DFT results

Task: estimate the GGA-PBEsol result for Al6SbAs5(10-10) (P31m) (12.2 Å film).
Answer: mean nearest-neighbour distance 2.454 Å, slab thickness between the outermost nuclei 10.68 Å and shortest interatomic distance d_min 2.397 Å